Computed values

[rev-vdW-DF2] trigonal Pb1 S3 Se1 W1 [P3m1], lattice fixed to that of SnWS3Se: avg. NN distance rNN = 2.587 Å, mean distance d_avg of the 6 nearest atoms from the Pb site = 2.736 Å